With r2SCAN+D3(BJ), we obtain for C3H20N4O10 (space group Fmm2) (at 4 GPa) (remark: doubtful) a hole effective mass (harmonic mean over directions) of 4.916 m0.
With HISS, we obtain for Cd3NbAu4 (space group P4/mmm) a mean density of states in a window of roughly ±0.2 eV centred on E_F of 0.307 states/eV per atom.